Relaxed structures from a DFT study of IrCl3 adsorbed on Si-terminated IrSi(011) (axes b < a < c) precovered with 7.6 CH3 per nm²

They can include metastable forms and reference structures, such as a clean host or a free molecule. Learned potentials proposed many of the starting structures, and made any amorphous part.

A slab (C12Cl3H36Ir49Si48), relaxed in rev-vdW-DF2 with the first 48 atoms held:
148
Lattice="13.176 0 0 -5.5698 11.9409 0 0 0 25" pbc="T T F"
Si 6.923 2.416 6
Si -0.296 2.818 6
Si 2.237 5.401 6
Si 8.194 5.803 6
Si -2.449 8.386 6
Si 3.507 8.788 6
Si 6.04 11.371 6
Si -1.179 11.774 6
Ir 0.398 0.6 6.788
Ir 4.62 2.107 6.788
Ir 8.888 3.585 6.788
Ir -0.066 5.092 6.788
Ir 4.201 6.571 6.788
Ir 8.423 8.078 6.788
Ir -0.485 9.556 6.788
Ir 3.737 11.063 6.788
Ir 6.696 0.194 7.05
Ir 10.963 1.672 7.05
Ir 2.009 3.179 7.05
Ir 6.277 4.657 7.05
Ir -2.677 6.164 7.05
Ir 1.59 7.643 7.05
Ir 5.812 9.15 7.05
Ir -3.096 10.628 7.05
Si 2.703 0.961 7.837
Si 8.66 1.364 7.837
Si 11.193 3.947 7.837
Si 3.973 4.349 7.837
Si 6.506 6.932 7.837
Si -0.713 7.334 7.837
Si 1.82 9.917 7.837
Si 7.777 10.319 7.837
Si 12.434 0.724 8.916
Si 5.215 1.126 8.916
Si 7.747 3.709 8.916
Si 0.528 4.111 8.916
Si 3.061 6.694 8.916
Si 9.018 7.096 8.916
Si -1.625 9.68 8.916
Si 4.331 10.082 8.916
Ir 10.131 0.415 9.704
Ir 1.222 1.894 9.704
Ir 5.444 3.401 9.704
Ir 9.712 4.879 9.704
Ir 0.758 6.386 9.704
Ir 5.025 7.864 9.704
Ir -3.929 9.371 9.704
Ir 0.339 10.849 9.704
Ir 7.499 1.485 9.925
Ir 2.823 4.47 9.891
Ir 7.092 5.925 9.93
Ir -1.886 7.445 9.899
Ir 6.649 10.486 9.948
Ir -2.257 11.901 9.869
Ir -1.348 2.999 9.96
Ir 2.465 8.988 9.966
Si 7.297 8.236 10.647
Si 0.138 8.62 10.571
Si 3.503 2.256 10.663
Si 9.517 2.635 10.654
Si -1.2 5.27 10.704
Si 2.604 11.258 10.721
Si -4.529 11.604 10.677
Si 4.798 5.603 10.752
Si 1.374 5.25 11.834
Si 0.04 1.87 11.911
Si 5.996 2.389 11.875
Si 8.566 4.941 11.882
Si 3.871 7.886 11.878
Si -3.413 8.347 11.885
Si -0.856 10.902 11.85
Si 5.064 11.259 11.899
Ir 1.506 7.609 12.286
Ir 10.845 1.654 12.405
Ir 2.076 3.038 12.43
Ir 5.879 9.044 12.414
Ir -3.191 10.675 12.405
Ir -1.118 8.617 12.51
Ir 6.686 0.139 12.624
Ir 4.093 1.171 12.623
Ir 8.281 2.685 12.609
Ir -2.655 6.124 12.624
Ir 7.868 7.134 12.607
Ir -0.601 4.037 12.734
Ir 6.268 4.644 12.669
Ir 3.604 5.681 12.79
Ir 3.147 10.004 12.755
Ir 7.287 11.564 12.752
Si -0.344 6.42 13.364
Si 0.828 9.683 13.467
Si 8.973 0.512 13.589
Si 1.851 0.789 13.592
Si 4.244 3.439 13.63
Si 10.273 3.777 13.623
Si 5.61 6.907 13.634
Si 8.102 9.408 13.61
C 6.134 0.585 14.663
C 6.968 4.4 14.687
C -2.85 6.715 14.7
C 12.325 0.058 14.781
H 5.059 0.403 14.83
C 0.03 3.834 14.8
H 7.848 5.034 14.835
H -2.81 7.808 14.755
C 3.557 9.635 14.838
H 12.024 1.105 14.911
H 6.347 1.635 14.879
H 7.264 3.359 14.897
H 1.121 3.826 14.871
H 3.56 8.543 14.918
Ir 0.8 7.559 14.97
H 5.889 11.358 14.977
H -0.36 2.858 15.107
Cl 2.488 6 15.074
H 9.368 6.365 15.107
H 4.526 10.026 15.167
H -2.043 6.333 15.337
H 6.209 4.676 15.419
H 1.107 11.899 15.375
C 9.071 0.689 15.479
C 2.046 0.802 15.479
C 4.155 3.375 15.529
C 10.204 3.732 15.522
H -0.349 4.613 15.471
C 5.683 7.122 15.519
C 8.334 9.241 15.489
Cl -0.242 9.686 15.529
H 2.772 10.024 15.497
H 7.54 11.759 15.495
H 3.099 1.024 15.691
H 8.565 1.625 15.748
H 10.111 0.761 15.816
H 10.668 2.793 15.849
H 3.113 3.178 15.807
H 5.573 8.184 15.77
H 8.358 8.189 15.791
H -3.896 9.705 15.803
H 9.178 3.754 15.908
H 6.664 6.792 15.887
H -3.737 11.752 15.897
H 1.423 1.55 15.991
H 4.788 2.59 15.965
H 4.432 4.334 15.984
H 10.761 4.551 15.987
H 4.9 6.562 16.049
H 7.504 9.726 16.022
H 3.024 11.82 16.037
Cl 0.266 6.961 17.159

A slab (C12Cl3H36Ir49Si48), relaxed in rev-vdW-DF2 with the first 48 atoms held:
148
Lattice="13.176 0 0 -5.5698 11.9409 0 0 0 25" pbc="T T F"
Si 6.923 2.416 6
Si -0.296 2.818 6
Si 2.237 5.401 6
Si 8.194 5.803 6
Si -2.449 8.386 6
Si 3.507 8.788 6
Si 6.04 11.371 6
Si -1.179 11.774 6
Ir 0.398 0.6 6.788
Ir 4.62 2.107 6.788
Ir 8.888 3.585 6.788
Ir -0.066 5.092 6.788
Ir 4.201 6.571 6.788
Ir 8.423 8.078 6.788
Ir -0.485 9.556 6.788
Ir 3.737 11.063 6.788
Ir 6.696 0.194 7.05
Ir 10.963 1.672 7.05
Ir 2.009 3.179 7.05
Ir 6.277 4.657 7.05
Ir -2.677 6.164 7.05
Ir 1.59 7.643 7.05
Ir 5.812 9.15 7.05
Ir -3.096 10.628 7.05
Si 2.703 0.961 7.837
Si 8.66 1.364 7.837
Si 11.193 3.947 7.837
Si 3.973 4.349 7.837
Si 6.506 6.932 7.837
Si -0.713 7.334 7.837
Si 1.82 9.917 7.837
Si 7.777 10.319 7.837
Si 12.434 0.724 8.916
Si 5.215 1.126 8.916
Si 7.747 3.709 8.916
Si 0.528 4.111 8.916
Si 3.061 6.694 8.916
Si 9.018 7.096 8.916
Si -1.625 9.68 8.916
Si 4.331 10.082 8.916
Ir 10.131 0.415 9.704
Ir 1.222 1.894 9.704
Ir 5.444 3.401 9.704
Ir 9.712 4.879 9.704
Ir 0.758 6.386 9.704
Ir 5.025 7.864 9.704
Ir -3.929 9.371 9.704
Ir 0.339 10.849 9.704
Ir 7.497 1.468 9.848
Ir 3.334 0.014 9.95
Ir 11.768 2.939 9.946
Ir 7.126 5.949 9.867
Ir -1.869 7.448 9.928
Ir 2.42 8.914 9.936
Ir 6.616 10.434 9.94
Ir 2.82 4.497 9.952
Si 4.828 5.648 10.616
Si 3.494 2.295 10.675
Si -1.198 5.247 10.681
Si 7.299 8.233 10.682
Si 0.148 8.585 10.687
Si 2.627 11.215 10.664
Si -4.547 11.589 10.655
Si 9.445 2.633 10.769
Si 6.088 2.349 11.813
Si 0.038 1.993 11.859
Si 8.59 4.983 11.876
Si 1.334 5.42 11.876
Si 3.912 7.976 11.871
Si -3.312 8.367 11.869
Si -0.787 10.883 11.878
Si 5.12 11.361 11.877
Ir 6.247 4.684 12.286
Ir 6.782 0.158 12.394
Ir -3.132 10.656 12.399
Ir 1.992 3.164 12.554
Ir 7.439 11.663 12.632
Ir 4.067 1.083 12.697
Ir 10.953 1.662 12.666
Ir -0.635 4.224 12.657
Ir 3.679 5.689 12.657
Ir -2.669 6.188 12.654
Ir 7.888 7.227 12.654
Ir 1.661 7.652 12.702
Ir -1.017 8.657 12.671
Ir 5.819 9.157 12.706
Ir 3.182 10.178 12.664
Ir 8.318 2.762 12.825
Si 4.303 3.391 13.317
Si 1.797 0.81 13.622
Si 5.689 6.816 13.626
Si 8.206 9.494 13.593
Si 0.886 9.89 13.609
Si 8.902 0.512 13.657
Si 10.28 3.925 13.685
Si -0.323 6.448 13.656
C 1.655 3.692 14.618
H 12.227 0.382 14.745
C 11.682 1.342 14.66
H 1.67 4.779 14.704
C 10.002 6.802 14.657
C 2.42 7.487 14.72
C 5.322 9.774 14.701
C 4.653 1.085 14.776
Ir 5.304 4.709 14.786
H -2.958 7.869 14.77
H 3.381 8.004 14.8
H 5.499 10.844 14.817
H 5.741 1.144 14.866
H -0.778 2.128 14.922
H 8.934 6.628 14.882
H 4.262 9.587 14.94
H 0.688 3.326 14.992
H 2.598 6.447 15.021
H 4.284 0.104 15.097
H 2.443 3.322 15.281
Cl 7.127 3.307 15.329
H 10.892 1.313 15.41
H 4.216 1.866 15.41
H -2.599 6.257 15.4
H 1.722 7.931 15.432
H 5.918 9.222 15.43
C 8.727 0.371 15.544
C 1.719 0.751 15.52
C 8.442 9.523 15.477
C 0.657 10.06 15.487
C 10.241 3.875 15.581
C -0.257 6.338 15.557
H 7.653 0.264 15.737
H -3.671 9.682 15.705
H 0.242 11.042 15.739
Cl 6.22 6.911 15.831
H -3.353 11.763 15.827
H 0.688 0.718 15.891
H 9.829 2.916 15.903
H -0.883 5.515 15.912
H 0.755 6.154 15.929
H 8.117 8.586 15.942
H -0.041 9.293 15.852
H 7.871 10.351 15.918
H 2.231 1.58 16.016
H 11.245 3.97 16.018
H 9.585 4.648 15.995
H -0.625 7.269 16.015
H 1.61 9.952 16.022
H 3.675 11.438 15.961
H 9.049 1.265 16.091
Cl 4.147 4.391 16.808

A slab (C12Cl3H36Ir49Si48), relaxed in rev-vdW-DF2 with the first 48 atoms held:
148
Lattice="13.176 0 0 -5.5698 11.9409 0 0 0 25" pbc="T T F"
Si 6.923 2.416 6
Si -0.296 2.818 6
Si 2.237 5.401 6
Si 8.194 5.803 6
Si -2.449 8.386 6
Si 3.507 8.788 6
Si 6.04 11.371 6
Si -1.179 11.774 6
Ir 0.398 0.6 6.788
Ir 4.62 2.107 6.788
Ir 8.888 3.585 6.788
Ir -0.066 5.092 6.788
Ir 4.201 6.571 6.788
Ir 8.423 8.078 6.788
Ir -0.485 9.556 6.788
Ir 3.737 11.063 6.788
Ir 6.696 0.194 7.05
Ir 10.963 1.672 7.05
Ir 2.009 3.179 7.05
Ir 6.277 4.657 7.05
Ir -2.677 6.164 7.05
Ir 1.59 7.643 7.05
Ir 5.812 9.15 7.05
Ir -3.096 10.628 7.05
Si 2.703 0.961 7.837
Si 8.66 1.364 7.837
Si 11.193 3.947 7.837
Si 3.973 4.349 7.837
Si 6.506 6.932 7.837
Si -0.713 7.334 7.837
Si 1.82 9.917 7.837
Si 7.777 10.319 7.837
Si 12.434 0.724 8.916
Si 5.215 1.126 8.916
Si 7.747 3.709 8.916
Si 0.528 4.111 8.916
Si 3.061 6.694 8.916
Si 9.018 7.096 8.916
Si -1.625 9.68 8.916
Si 4.331 10.082 8.916
Ir 10.131 0.415 9.704
Ir 1.222 1.894 9.704
Ir 5.444 3.401 9.704
Ir 9.712 4.879 9.704
Ir 0.758 6.386 9.704
Ir 5.025 7.864 9.704
Ir -3.929 9.371 9.704
Ir 0.339 10.849 9.704
Ir 7.497 1.468 9.848
Ir 11.768 2.939 9.946
Ir 7.127 5.949 9.867
Ir -1.869 7.448 9.928
Ir 2.42 8.914 9.936
Ir 6.617 10.434 9.941
Ir 3.335 0.014 9.95
Ir 2.82 4.498 9.952
Si 4.828 5.649 10.616
Si 3.495 2.295 10.675
Si -1.198 5.247 10.681
Si 7.299 8.233 10.683
Si 0.149 8.585 10.688
Si 2.627 11.216 10.664
Si -4.547 11.589 10.656
Si 9.445 2.634 10.77
Si 6.09 2.351 11.813
Si 0.04 1.995 11.86
Si 8.591 4.984 11.876
Si 1.336 5.422 11.876
Si 3.914 7.979 11.871
Si -3.311 8.368 11.869
Si -0.786 10.885 11.877
Si 5.122 11.362 11.877
Ir 6.248 4.685 12.287
Ir 6.784 0.16 12.394
Ir -3.131 10.657 12.4
Ir 1.995 3.166 12.555
Ir 7.441 11.665 12.634
Ir 4.069 1.085 12.697
Ir 10.955 1.662 12.666
Ir -0.633 4.225 12.658
Ir 3.681 5.692 12.658
Ir -2.668 6.188 12.655
Ir 7.889 7.228 12.655
Ir 1.663 7.653 12.702
Ir -1.016 8.658 12.671
Ir 5.821 9.16 12.708
Ir 3.183 10.18 12.664
Ir 8.319 2.764 12.826
Si 4.306 3.394 13.318
Si 1.801 0.813 13.622
Si 5.69 6.82 13.63
Si 8.209 9.496 13.594
Si 0.887 9.891 13.609
Si 8.904 0.514 13.657
Si 10.282 3.925 13.685
Si -0.322 6.45 13.656
C 1.657 3.694 14.618
H 12.241 0.383 14.739
C 11.688 1.338 14.659
H 1.67 4.782 14.704
C 10 6.798 14.659
C 2.42 7.491 14.72
C 5.327 9.779 14.704
C 4.658 1.088 14.776
Ir 5.308 4.713 14.787
H -2.961 7.865 14.773
H 3.38 8.01 14.8
H 5.493 10.852 14.814
H 5.746 1.144 14.864
H -0.779 2.129 14.924
H 8.933 6.621 14.883
H 4.272 9.581 14.949
H 0.691 3.326 14.994
H 2.601 6.451 15.022
H 4.287 0.109 15.099
H 2.447 3.326 15.281
Cl 7.133 3.312 15.331
H 10.899 1.296 15.41
H 4.225 1.871 15.41
H -2.599 6.253 15.401
H 1.722 7.933 15.432
H 5.934 9.238 15.432
C 8.726 0.374 15.544
C 1.724 0.754 15.52
C 8.451 9.525 15.477
C 0.659 10.062 15.487
C 10.247 3.873 15.581
C -0.255 6.341 15.557
H 7.65 0.279 15.735
H -3.661 9.683 15.7
H 0.24 11.042 15.739
Cl 6.219 6.917 15.835
H -3.351 11.764 15.826
H 0.694 0.727 15.893
H 9.845 2.909 15.902
H -0.882 5.519 15.914
H 0.757 6.158 15.929
H 8.126 8.589 15.945
H -0.035 9.293 15.854
H 7.884 10.355 15.921
H 2.242 1.582 16.015
H 11.251 3.977 16.017
H 9.584 4.64 15.996
H -0.622 7.273 16.014
H 1.614 9.96 16.02
H 3.663 11.433 15.96
H 9.058 1.262 16.093
Cl 4.15 4.392 16.809

A slab (C12Cl3H36Ir49Si48), relaxed in rev-vdW-DF2 with the first 48 atoms held:
148
Lattice="13.176 0 0 -5.5698 11.9409 0 0 0 25" pbc="T T F"
Si 6.923 2.416 6
Si -0.296 2.818 6
Si 2.237 5.401 6
Si 8.194 5.803 6
Si -2.449 8.386 6
Si 3.507 8.788 6
Si 6.04 11.371 6
Si -1.179 11.774 6
Ir 0.398 0.6 6.788
Ir 4.62 2.107 6.788
Ir 8.888 3.585 6.788
Ir -0.066 5.092 6.788
Ir 4.201 6.571 6.788
Ir 8.423 8.078 6.788
Ir -0.485 9.556 6.788
Ir 3.737 11.063 6.788
Ir 6.696 0.194 7.05
Ir 10.963 1.672 7.05
Ir 2.009 3.179 7.05
Ir 6.277 4.657 7.05
Ir -2.677 6.164 7.05
Ir 1.59 7.643 7.05
Ir 5.812 9.15 7.05
Ir -3.096 10.628 7.05
Si 2.703 0.961 7.837
Si 8.66 1.364 7.837
Si 11.193 3.947 7.837
Si 3.973 4.349 7.837
Si 6.506 6.932 7.837
Si -0.713 7.334 7.837
Si 1.82 9.917 7.837
Si 7.777 10.319 7.837
Si 12.434 0.724 8.916
Si 5.215 1.126 8.916
Si 7.747 3.709 8.916
Si 0.528 4.111 8.916
Si 3.061 6.694 8.916
Si 9.018 7.096 8.916
Si -1.625 9.68 8.916
Si 4.331 10.082 8.916
Ir 10.131 0.415 9.704
Ir 1.222 1.894 9.704
Ir 5.444 3.401 9.704
Ir 9.712 4.879 9.704
Ir 0.758 6.386 9.704
Ir 5.025 7.864 9.704
Ir -3.929 9.371 9.704
Ir 0.339 10.849 9.704
Ir 2.817 4.46 9.871
Ir 7.091 5.93 9.931
Ir 2.448 8.934 9.862
Ir -2.257 11.896 9.858
Ir 7.511 1.48 9.988
Ir -1.349 3.009 9.957
Ir -1.873 7.474 9.975
Ir 6.643 10.463 10.032
Si 0.153 8.638 10.577
Si 3.508 2.247 10.659
Si 9.515 2.649 10.673
Si -1.194 5.272 10.718
Si 4.778 5.624 10.735
Si 7.271 8.226 10.703
Si 2.612 11.203 10.703
Si -4.533 11.618 10.671
Si 1.396 5.294 11.829
Si -0.832 10.932 11.829
Si 0.052 1.919 11.899
Si 5.999 2.336 11.861
Si 8.584 4.976 11.862
Si 3.932 7.954 11.876
Si -3.423 8.357 11.889
Si 5.14 11.326 11.892
Ir 1.548 7.674 12.271
Ir 10.867 1.717 12.409
Ir 2.089 3.077 12.406
Ir -3.186 10.709 12.39
Ir -1.158 8.642 12.524
Ir 4.094 1.186 12.642
Ir 6.273 4.621 12.573
Ir 8.259 2.689 12.682
Ir -2.663 6.12 12.685
Ir 7.863 7.178 12.668
Ir 3.214 10.195 12.688
Ir 6.664 0.102 12.759
Ir -0.562 4.093 12.768
Ir 3.632 5.718 12.782
Ir 5.799 9.118 12.772
Ir 7.342 11.628 12.776
Si -0.311 6.5 13.347
Si 0.969 9.694 13.386
Si 9.022 0.535 13.628
Si 1.858 0.844 13.595
Si 4.206 3.468 13.61
Si 10.333 3.786 13.644
Si 8.153 9.463 13.648
Si 5.644 6.793 13.69
C 7.103 3.959 14.441
H 7.697 2.966 14.504
C 12.427 0.229 14.794
C 6.056 0.37 14.81
C 0.096 4.057 14.835
C -2.98 6.566 14.765
C 5.051 9.357 14.775
H 4.977 0.193 14.928
H 12.268 1.307 14.911
H 1.181 4.17 14.903
H 7.776 4.713 14.855
H -3.026 7.649 14.856
H 4.721 10.389 14.904
Ir 0.764 7.798 14.972
H 4.193 8.708 15.003
H 5.924 11.653 15.006
H 6.286 1.395 15.118
H 9.26 6.131 15.143
Cl -1.137 9.307 15.084
H -0.195 3.058 15.181
H 6.323 3.716 15.168
Cl 2.587 6.375 15.163
H -2.156 6.221 15.402
C 9.069 0.497 15.539
C 2.104 0.873 15.477
C 4.119 3.457 15.511
C 10.247 3.614 15.538
H -0.371 4.812 15.479
H 5.836 9.166 15.515
C 8.467 9.342 15.523
H 0.998 11.613 15.485
H 7.603 11.838 15.515
C 5.86 6.661 15.579
H 3.159 1.103 15.661
H 10.69 2.638 15.778
H 3.055 3.378 15.775
H -3.709 9.722 15.772
H 10.074 0.644 15.947
H 8.426 1.293 15.941
H 9.227 3.624 15.938
H 4.483 4.398 15.942
H 6.024 5.618 15.863
H 6.745 7.231 15.891
H 8.416 8.306 15.876
H 3.116 11.476 15.91
H -3.668 11.828 15.914
H 1.493 1.625 15.996
H 4.647 2.617 15.982
H 10.824 4.377 16.069
H 4.995 7.032 16.141
H 7.724 9.928 16.081
Cl 0.357 7.449 17.216

A slab (C12Cl3H36Ir49Si48), relaxed in rev-vdW-DF2 with the first 48 atoms held:
148
Lattice="13.176 0 0 -5.5698 11.9409 0 0 0 25" pbc="T T F"
Si 6.923 2.416 6
Si -0.296 2.818 6
Si 2.237 5.401 6
Si 8.194 5.803 6
Si -2.449 8.386 6
Si 3.507 8.788 6
Si 6.04 11.371 6
Si -1.179 11.774 6
Ir 0.398 0.6 6.788
Ir 4.62 2.107 6.788
Ir 8.888 3.585 6.788
Ir -0.066 5.092 6.788
Ir 4.201 6.571 6.788
Ir 8.423 8.078 6.788
Ir -0.485 9.556 6.788
Ir 3.737 11.063 6.788
Ir 6.696 0.194 7.05
Ir 10.963 1.672 7.05
Ir 2.009 3.179 7.05
Ir 6.277 4.657 7.05
Ir -2.677 6.164 7.05
Ir 1.59 7.643 7.05
Ir 5.812 9.15 7.05
Ir -3.096 10.628 7.05
Si 2.703 0.961 7.837
Si 8.66 1.364 7.837
Si 11.193 3.947 7.837
Si 3.973 4.349 7.837
Si 6.506 6.932 7.837
Si -0.713 7.334 7.837
Si 1.82 9.917 7.837
Si 7.777 10.319 7.837
Si 12.434 0.724 8.916
Si 5.215 1.126 8.916
Si 7.747 3.709 8.916
Si 0.528 4.111 8.916
Si 3.061 6.694 8.916
Si 9.018 7.096 8.916
Si -1.625 9.68 8.916
Si 4.331 10.082 8.916
Ir 10.131 0.415 9.704
Ir 1.222 1.894 9.704
Ir 5.444 3.401 9.704
Ir 9.712 4.879 9.704
Ir 0.758 6.386 9.704
Ir 5.025 7.864 9.704
Ir -3.929 9.371 9.704
Ir 0.339 10.849 9.704
Ir 7.505 1.473 9.919
Ir 11.787 2.946 9.93
Ir 7.118 5.944 9.889
Ir -1.872 7.448 9.916
Ir 2.421 8.918 9.929
Ir 6.616 10.437 9.937
Ir -2.261 11.899 9.858
Ir 2.826 4.491 9.958
Si 3.489 2.256 10.659
Si 9.508 2.635 10.687
Si -1.194 5.254 10.683
Si 4.834 5.636 10.667
Si 7.295 8.237 10.685
Si 0.148 8.595 10.674
Si 2.616 11.219 10.692
Si -4.549 11.59 10.655
Si 6.054 2.404 11.827
Si 0.066 2.012 11.857
Si 8.567 5.002 11.877
Si 1.339 5.428 11.873
Si 3.899 8.004 11.871
Si -3.338 8.396 11.856
Si -0.79 10.94 11.864
Si 5.128 11.375 11.88
Ir 6.253 4.7 12.406
Ir -3.107 10.701 12.391
Ir 6.673 0.225 12.616
Ir 4.058 1.238 12.644
Ir 10.993 1.683 12.65
Ir 1.98 3.185 12.579
Ir -2.69 6.202 12.622
Ir -1.054 8.665 12.627
Ir 7.463 11.68 12.647
Ir 8.332 2.711 12.653
Ir -0.641 4.249 12.662
Ir 3.673 5.713 12.694
Ir 7.877 7.257 12.674
Ir 1.64 7.678 12.662
Ir 5.803 9.179 12.703
Ir 3.152 10.223 12.688
Si 4.318 3.425 13.452
Si 8.999 0.521 13.647
Si 1.832 0.843 13.61
Si 10.214 3.93 13.619
Si -0.336 6.48 13.634
Si 8.221 9.523 13.585
Si 0.811 9.892 13.617
Si 5.687 6.877 13.682
C 6.089 0.82 14.604
C 11.792 1.538 14.649
C 1.616 3.743 14.62
C -3.168 6.806 14.633
H -0.483 2.15 14.73
H 1.783 4.816 14.722
C 2.397 7.604 14.682
H 3.372 8.099 14.74
C 5.372 9.855 14.691
H 5.514 10.935 14.744
H 5.005 0.671 14.788
H 6.318 1.877 14.766
H 8.927 6.71 14.843
H -2.877 7.853 14.774
H 12.08 0.508 14.92
H 0.587 3.534 14.948
Ir 5.153 4.87 14.924
H 2.554 6.574 15.02
H 4.336 9.639 14.992
H 2.299 3.253 15.318
H 6.605 0.232 15.362
H 11.073 1.885 15.391
H -2.652 6.196 15.371
H 1.724 8.085 15.395
H 6.025 9.368 15.417
C 8.982 0.383 15.549
C 2.019 0.8 15.499
C 9.868 3.931 15.48
C -0.278 6.287 15.53
C 8.509 9.574 15.46
C 0.307 9.914 15.454
H -3.59 9.686 15.649
H -0.55 10.593 15.563
H 9.044 4.626 15.691
H -0.03 8.913 15.744
H 2.835 1.462 15.823
H 9.51 2.943 15.787
H -0.787 5.355 15.808
H 2.897 11.395 15.83
H -3.28 11.716 15.779
H 0.747 6.222 15.911
Cl 6.22 7.059 15.86
H 7.995 10.442 15.897
H 9.985 0.337 15.984
H 1.109 1.082 16.048
H 8.441 1.226 16.003
H -0.785 7.114 16.047
H 8.159 8.665 15.962
H 10.732 4.197 16.106
H 1.092 10.23 16.158
Cl 6.549 3.71 16.377
Cl 3.643 5.082 16.721

A slab (C12Cl3H36Ir49Si48, net moment 1.6 μB), relaxed in rev-vdW-DF2 with the first 48 atoms held:
148
Lattice="13.176 0 0 -5.5698 11.9409 0 0 0 25" pbc="T T F"
Si 6.923 2.416 6
Si -0.296 2.818 6
Si 2.237 5.401 6
Si 8.194 5.803 6
Si -2.449 8.386 6
Si 3.507 8.788 6
Si 6.04 11.371 6
Si -1.179 11.774 6
Ir 0.398 0.6 6.788
Ir 4.62 2.107 6.788
Ir 8.888 3.585 6.788
Ir -0.066 5.092 6.788
Ir 4.201 6.571 6.788
Ir 8.423 8.078 6.788
Ir -0.485 9.556 6.788
Ir 3.737 11.063 6.788
Ir 6.696 0.194 7.05
Ir 10.963 1.672 7.05
Ir 2.009 3.179 7.05
Ir 6.277 4.657 7.05
Ir -2.677 6.164 7.05
Ir 1.59 7.643 7.05
Ir 5.812 9.15 7.05
Ir -3.096 10.628 7.05
Si 2.703 0.961 7.837
Si 8.66 1.364 7.837
Si 11.193 3.947 7.837
Si 3.973 4.349 7.837
Si 6.506 6.932 7.837
Si -0.713 7.334 7.837
Si 1.82 9.917 7.837
Si 7.777 10.319 7.837
Si 12.434 0.724 8.916
Si 5.215 1.126 8.916
Si 7.747 3.709 8.916
Si 0.528 4.111 8.916
Si 3.061 6.694 8.916
Si 9.018 7.096 8.916
Si -1.625 9.68 8.916
Si 4.331 10.082 8.916
Ir 10.131 0.415 9.704
Ir 1.222 1.894 9.704
Ir 5.444 3.401 9.704
Ir 9.712 4.879 9.704
Ir 0.758 6.386 9.704
Ir 5.025 7.864 9.704
Ir -3.929 9.371 9.704
Ir 0.339 10.849 9.704
Ir 7.507 1.483 9.935
Ir -1.371 2.952 9.865
Ir 2.821 4.468 9.934
Ir 7.118 5.937 9.864
Ir -1.866 7.454 9.931
Ir 2.431 8.923 9.864
Ir 6.624 10.439 9.934
Ir -2.255 11.908 9.864
Si 3.501 2.256 10.704
Si 9.519 2.641 10.667
Si -1.185 5.243 10.702
Si 4.832 5.625 10.665
Si 7.305 8.227 10.703
Si 0.143 8.612 10.665
Si 2.617 11.213 10.701
Si -4.54 11.596 10.664
Si 0.122 2.053 11.911
Si 6.044 2.446 11.886
Si 8.612 5.037 11.911
Si 1.356 5.43 11.885
Si 3.925 8.021 11.909
Si -3.33 8.42 11.885
Si -0.76 11.007 11.912
Si 5.161 11.405 11.884
Ir 10.961 1.792 12.428
Ir 6.275 4.774 12.424
Ir 1.59 7.759 12.419
Ir -3.097 10.747 12.423
Ir 8.332 2.775 12.65
Ir 3.646 5.759 12.649
Ir 7.448 11.73 12.646
Ir 6.73 0.248 12.665
Ir 4.099 1.29 12.7
Ir 2.044 3.234 12.665
Ir -0.589 4.275 12.697
Ir -2.642 6.222 12.655
Ir 7.902 7.261 12.698
Ir -1.039 8.745 12.65
Ir 5.845 9.204 12.658
Ir 3.217 10.247 12.694
Si 9.08 0.592 13.585
Si 1.819 0.889 13.626
Si 4.396 3.576 13.586
Si 10.306 3.883 13.626
Si -0.29 6.561 13.585
Si 5.625 6.86 13.625
Si 8.194 9.548 13.584
Si 0.941 9.842 13.625
C 6.227 0.725 14.703
C 1.555 3.727 14.701
C -3.124 6.737 14.687
C 5.344 9.696 14.692
H -2.922 7.801 14.846
H 5.163 0.516 14.923
H 6.422 1.789 14.869
H 0.49 3.526 14.924
H 1.752 4.791 14.86
H 8.988 6.541 14.918
H 4.279 9.492 14.914
H 5.539 10.761 14.851
H 6.818 0.149 15.417
H 2.147 3.153 15.414
H -2.534 6.17 15.407
H 5.937 9.127 15.408
C 9.312 0.545 15.472
C 1.794 0.781 15.515
C 4.629 3.523 15.472
C 10.271 3.797 15.518
C -0.054 6.505 15.465
C 5.611 6.754 15.516
C 8.412 9.502 15.463
C 0.963 9.717 15.507
H 10.375 0.679 15.716
H 5.694 3.642 15.717
H 1.01 6.626 15.716
H -3.703 9.623 15.724
H 10.383 2.748 15.809
H 5.753 5.704 15.789
H 1.117 8.666 15.771
H -3.644 11.671 15.79
H 0.843 1.138 15.939
H 8.742 1.355 15.949
H 4.292 2.567 15.894
H 9.324 4.177 15.931
H -0.39 5.546 15.884
H 4.659 7.101 15.946
H 8.077 8.548 15.89
H 7.848 10.318 15.939
H 3.415 11.529 15.898
H 2.616 1.345 15.977
H 4.069 4.338 15.954
H 11.096 4.359 15.976
H -0.615 7.313 15.963
H 6.431 7.325 15.974
H 0.018 10.049 15.964
H 1.787 10.29 15.955
Cl -2.024 10.322 17.821
Cl 9.559 7.25 18.204
Ir -1.657 8.248 18.464
Cl 0.497 8.325 18.951
